First-principles data

crystal, case, method, remark, "EIS − E(site⁰) − E(H2O, gas) [eV]", "ETS − E(site⁰) − E(H2O, gas) [eV]", formation energy of the final state from the neutral site and gas-phase H2O [eV]
a regular Zn-O bond near the interface of amorphous SiO2 on amorphous InGaZnO4, "0.6 Å into the amorphous SiO2 from interface 1, total charge 0, reaction: Zn-O + H2O → Zn-OH + H-O", HISS, one path at one site in one model; the bonds that change differ from those named; not checked against measurements, -0.19, 1.89, 1.56
an O vacancy near the interface of SiO2 on Si0.75Ge0.25(001) strained to Si, "5.7 Å into the amorphous SiO2 from interface 1, total charge 0, reaction: Si-Si + H2O → Si-OH + H-Si", hybrid DFT (HSE06), one path at one site in one model; not checked against measurements, -0.17, 1.17, -1.94